r2SCAN + spin-orbit coupling run on K2NaBP2 (C2/m) finished: undoped conductivity over relaxation time (best conducting, 900 K) = 2.8e-05 ×10¹⁸ per Ω m s, undoped conductivity over relaxation time (second, 900 K) = 1.5e-05 ×10¹⁸ per Ω m s, undoped conductivity over relaxation time (third, 900 K) = 4.9e-06 ×10¹⁸ per Ω m s
r2SCAN + spin-orbit coupling run on lead(II) oxide (PbO) (Pnma) finished: undoped conductivity over relaxation time (a, 900 K) = 4.1e-05 ×10¹⁸ per Ω m s, undoped conductivity over relaxation time (b, 900 K) = 5.4e-05 ×10¹⁸ per Ω m s, undoped conductivity over relaxation time (c, 900 K) = 6.4e-05 ×10¹⁸ per Ω m s
HSE06 + spin-orbit coupling run on ThCr2B6 (Immm) finished: undoped conductivity over relaxation time (a, 300 K) = 400 ×10¹⁸ per Ω m s, undoped conductivity over relaxation time (a, 600 K) = 400 ×10¹⁸ per Ω m s, undoped conductivity over relaxation time (a, 900 K) = 390 ×10¹⁸ per Ω m s, undoped conductivity over relaxation time (b, 300 K) = 310 ×10¹⁸ per Ω m s, undoped conductivity over relaxation time (b, 600 K) = 300 ×10¹⁸ per Ω m s, undoped conductivity over relaxation time (b, 900 K) = 300 ×10¹⁸ per Ω m s
HSE06 + spin-orbit coupling run on alpha-tin monosulfide (Pnma) finished: undoped conductivity over relaxation time (300 K) = 4.7e-06 ×10¹⁸ per Ω m s
r2SCAN + spin-orbit coupling run on CuMg14AlO16 (Pmmm) (remark: The undoped crystal's own electrons and holes change the coefficient by 10 μV/K or more up to 10¹⁸ per cm³ at 900 K, and the second set's often at heavier doping and lower temperature too. Those values hang on the gap, and on giving electrons and holes the same relaxation time. r2SCAN usually makes a gap too narrow. HSE06 gives these bands a gap of 2.64 eV) finished: undoped conductivity over relaxation time (a, 600 K) = 8.1e-05 ×10¹⁸ per Ω m s, undoped conductivity over relaxation time (b, 600 K) = 6.2e-05 ×10¹⁸ per Ω m s, undoped conductivity over relaxation time (c, 600 K) = 5.8e-05 ×10¹⁸ per Ω m s
r2SCAN + spin-orbit coupling run on alpha-ZnP2 (P43212) finished: undoped conductivity over relaxation time (c, 900 K) = 0.00058 ×10¹⁸ per Ω m s
r2SCAN + spin-orbit coupling run on hafnium pentatelluride (HfTe5) (Cmcm) (remark: The undoped crystal's own electrons and holes change the coefficient by 10 μV/K or more up to 10¹⁹ per cm³ at 300 K, up to 10²⁰ at 600 K and up to 10²⁰ at 900 K, and the second set's often at heavier doping and lower temperature too. Those values, of which some even have their sign reversed, hang on the overlap, and on giving electrons and holes the same relaxation time. r2SCAN can close a real gap. HSE06 gives these bands a gap of 0.06 eV) finished: undoped conductivity over relaxation time (c, 900 K) = 29 ×10¹⁸ per Ω m s
r2SCAN + spin-orbit coupling run on Mg2Al2Te2Se3 (P-3m1) finished: undoped conductivity over relaxation time (900 K) = 2.3e-05 ×10¹⁸ per Ω m s
HSE06 + spin-orbit coupling run on TiFeCoAl (F-43m) finished: undoped conductivity over relaxation time (900 K) = 0.0034 ×10¹⁸ per Ω m s
r2SCAN + spin-orbit coupling run on KCuS (Pnma) finished: undoped conductivity over relaxation time (900 K) = 0.00010 ×10¹⁸ per Ω m s
r2SCAN + spin-orbit coupling run on InSb3S6 (P21/m) (remark: The undoped crystal's own electrons and holes change the coefficient by 10 μV/K or more up to 10¹⁸ per cm³ at 900 K, and the second set's often at heavier doping and lower temperature too. Those values hang on the gap, and on giving electrons and holes the same relaxation time. r2SCAN usually makes a gap too narrow. HSE06 gives these bands a gap of 1.73 eV) finished: undoped conductivity over relaxation time (best conducting, 600 K) = 9.4e-05 ×10¹⁸ per Ω m s, undoped conductivity over relaxation time (second, 600 K) = 1.3e-05 ×10¹⁸ per Ω m s, undoped conductivity over relaxation time (third, 600 K) = 5.5e-06 ×10¹⁸ per Ω m s
r2SCAN + spin-orbit coupling run on ordered Mg0.2Zn0.8Se (P3m1) finished: undoped conductivity over relaxation time (900 K) = 3.1e-05 ×10¹⁸ per Ω m s